{"formula": "perovskite BaTiO3 with 3 Y for Ba and 3 Al for Ti in 8 formula units", "case": "one quasi-random cell, stress-free, space group P1", "xc": "r²SCAN+rVV10", "remark": "not checked against measurements", "mean aluminum–ligand distance [angstrom]": 1.945, "minimum first-shell bond length R_min of Al [angstrom]": 1.899, "effective number of neighbours coordinating aluminum": 6, "largest deviation of Al from its ideal lattice site [angstrom]": 0.06, "largest deviation of O from its ideal lattice site [angstrom]": 0.40}